crystal; symmetry; case; theory; remark; phonon thermal conductivity at 200 K [W/m·K]; phonon thermal conductivity at 400 K [W/m·K]; phonon thermal conductivity at 600 K [W/m·K]
ZnInGaO4; R3m, rhombohedral; La(Zn) center, ordered host, defect charge +1, defect density 1E20/cm³, carrier scattering of phonons omitted, direction-averaged; PBEsol (partly with r²SCAN force constants) + T-matrix and Boltzmann transport; "the same calculation in r2SCAN missed its lab check on dopants that give free carriers; the defect's scattering is probably a little low; the real, disordered material conducts heat much less well"; 20.8; 10.7; 7.38